First-principles data

formula & symmetry & system & method & remark & result \\
\hline
tetragonal GaPSe$_{4}$ & I$\bar{4}$ & -2.4% (001) biaxial strain & RPBE & - & strain energy 2.019 meV per atom; mean in-plane stress σ$_{∥}$ (positive = tensile) -0.393 GPa \\
rhombohedral TlYO$_{3}$ & R32 & - & PBE & doubtful: it includes the strain energy of another functional's geometry & formation energy -2.02 eV/atom \\